DFT results

At the HSE06 on r2SCAN geometries level, an O atom (bonded to 3 In and 1 Ga; 2.53 Å from the defect) at an O vacancy holding one H (charge +1; as H on metal; the missing O was bonded to 2 In, 1 Ga and 1 Zn; nearest metals Ga at 1.6 Å, Zn at 2.1 Å, In at 2.4 Å, In at 2.5 Å and Ga at 3.2 Å) in amorphous mixed oxide of indium, gallium and zinc in the atomic proportions 4:1:1 (remark: such values missed their lab check; a learned potential made the glass) shows a NQCC C_Q for ¹⁷O of 2.11 MHz. At the HSE06 on r2SCAN geometries level, an O atom (bonded to 1 Ga and 2 Zn; 3.83 Å from the defect) at an O vacancy (charge +2; the missing O was bonded to 1 In and 2 Ga; nearest metals In at 1.9 Å, Ga at 2.5 Å, Ga at 2.6 Å, Ga at 3.0 Å and Ga at 3.3 Å) in amorphous In-Ga-Zn oxide (In:Ga:Zn = 2:3:1) (remark: such values missed their lab check; a learned potential made the glass) shows a NQCC C_Q for ¹⁷O of 4.75 MHz. At the RPBE on r2SCAN+rVV10 geometries level, Y/1H-MoTe2 monolayer with one upper-face Te monovacancy (one Y atom, no substrate) (remark: the same calculation in r2SCAN+rVV10 missed its lab check) shows a depth of the deepest binding site below the free-atom energy (positive if bound) of 4.86 eV and an energy of the most strongly bound site measured from the adatom state on the pristine sheet of -3.54 eV. According to harmonic transition-state theory on RPBE//rev-vdW-DF2, the reaction Co(CO)(NO)* → Co(NO)* + CO* on the Al/Co termination of CoAl(110) precovered by O at 11.0 per nm² (surface cell area 0.91 nm²) (remark: may include the slab's own magnetism; the surface itself rearranges; the layer rearranges into a higher form than its reference, and a lower one may exist; the program warned about an electronic state) has a log₁₀(k_−1/s⁻¹), reverse step, per site with θ = 1 for each reacting adsorbate, T = 300 °C of 1.7. At the HSE06 on r2SCAN geometries level, an O atom (bonded to 1 In, 1 Ga and 2 Zn; 1.74 Å from the defect) at an O vacancy (charge 0; the missing O was bonded to 1 Ga and 3 Zn; nearest metals Zn at 1.7 Å, Zn at 1.7 Å, Zn at 1.9 Å, Ga at 2.1 Å and Ga at 3.3 Å) in amorphous In-Ga-Zn oxide (In:Ga:Zn = 1:3:6) (remark: such values missed their lab check; a learned potential made the glass) shows a NQCC C_Q for ¹⁷O of 3.33 MHz. At the PBEsol on HSE06 geometries level, Zn on Ga's site next to interstitial H in β-Ga2O3 (C2/m) (charge +1, spin 1/2, on the Ga site with 4 O at a mean 1.84 Å, about C1 symmetry, nucleus: Ga with 4 O at 1.81 to 1.91 Å, 1.91 Å from the atom with the most spin) shows a ⁶⁹Ga nuclear quadrupole coupling eQV_zz/h of 26.1 MHz and a site spin magnetisation (Voronoi-cell integration) of -0.004 electrons. At the LAK on r2SCAN geometries level, an O atom (bonded to 3 In and 1 Ga; 3.13 Å from the defect) at interstitial H (charge +1; as a hydroxyl; nearest metals In at 2.5 Å, In at 2.5 Å, In at 2.6 Å, In at 2.9 Å and Ga at 3.0 Å) in amorphous In-Ga-O with In:Ga = 2:1 (remark: such values missed their lab check; a learned potential made the glass) shows a NQCC C_Q for ¹⁷O of 2.01 MHz. At the harmonic transition-state theory on rev-vdW-DF2 level, AlI3* + CuI* → AlI4* + Cu* over Al/Cu-terminated η2-CuAl(001), axes labelled so that b < c < a (remark: this method missed its lab check on barriers; only an estimate, as no saddle converged; further bonds break past the saddle) shows a log₁₀(k1/s⁻¹), forward step, per site with θ = 1 for each adsorbed reactant, T = 200 °C of 2.1, a log₁₀(k1/s⁻¹), forward step, per site with θ = 1 for each adsorbed reactant, T = 300 °C of 4.0, a log₁₀(k1/s⁻¹), forward step, per site with θ = 1 for each adsorbed reactant, T = 400 °C of 5.3 and a log₁₀(k_−1/s⁻¹), reverse step, per site with θ = 1 for each reacting adsorbate, T = 300 °C of 7.2.